DFT results

Hf₂NbTi₂C₅ [Imm2], (010) surface, 6.7 Å film
functional: PBEsol
workfunction: 3.93 eV